According to HSE06 hybrid DFT, monoclinic Sr$_{3}$CaNi$_{4}$O$_{8}$ [Pm] has a maximum spin magnetic moment on a single atom of 1.709 μ_B.